Simulation summary

Crystal & Space group & System & Theory & Remark & Phononic thermal conductivity κ$_{ph}$ parallel to the crystallographic b axis at 300 K from the BTE with a machine learning potential (MLP) [W/m·K] & Lattice contribution to the c-axis thermal conductivity at 300 K from Boltzmann transport theory with a machine learning potential (MLP) [W/m·K] \\
\hline
Sc$_{4}$Ga$_{2}$O & Fd-3m, cubic & temperature: 300 & Boltzmann equation in PET-OMat, on a structure that the potential relaxed and DFT didn't & without scattering by electrons or spins; metallic, and in good metals electrons carry most of the heat; the lattice part leaves out scattering by electrons, so may be too high & 1.44 & 1.44 \\